Simulation summary

Compound  Space group  System  Method  Remark  Result
hydroxylated monoclinic HfO2(-111) slab carrying 2.3 bridging and 2.3 terminal OH groups per square nanometer  -  band of the bend of OH bonded to two Hf (mixed with the Hf-O stretch of OH bonded to Hf; the 5th highest in wavenumber of 7 such; one mode per cell) at the reacting site before the step O-H* + O-Hf(OH)3* → (O)2Hf(OH)2* + H2O (earlier: HfCl4 binds at O-H and loses Cl as HCl, then H2O replaces the grafted group's Cl with OH, releasing HCl (three times)), lateral cell size 1.3 nm²  r2SCAN+rVV10  not checked against measurements  IR intensity per cell with the field normal to the surface 110 km/mol
CuAl  C2/m, No. 12  single additional Al atom, on the Cu sublattice, displacing the host Cu, monoclinic cell with β = 125°  LAK + defect scattering theory  not checked against measurements; less reliable, as a host atom has left its site  average residual resistivity per at.% over crystal directions, dilute limit 6.65 μΩ cm per at.%
NiO(iPr-dad) adsorbed on Ni(111)  -  iPr-dad: 1,4-diisopropyl-1,4-diazabutadiene  rev-vdW-DF2  this method missed its lab check  formation energy referenced to solid Ni and gas-phase CH4, NH3, H2O and H2 6.08 eV
bare (0001) face of beta-Si3N4  -  Cl atom (in Cl3Si; bonded to Si; one of 3 alike) of the adsorbed product of the step SiCl3* → SiCl2* + Cl* (earlier: Si2Cl6 dissociates at its bond to SiCl3; SiCl3 = trichlorosilyl), coverage = 0.67/nm2  r2SCAN ΔSCF on r2SCAN+rVV10 geometries  not checked against measurements; the surface is metastable, as it has a lower form; the product may have lower forms  Cl 2p3/2 binding energy shift relative to Cl bonded to Si in gas-phase Si2Cl6 -1.88 eV; Cl 2p3/2 CLS in the initial-state approximation, relative to Cl bonded to Si in isolated Si2Cl6 molecules -0.86 eV; final-state contribution to the Cl 2p3/2 core-level shift relative to Cl bonded to Si in gas-phase Si2Cl6 -1.02 eV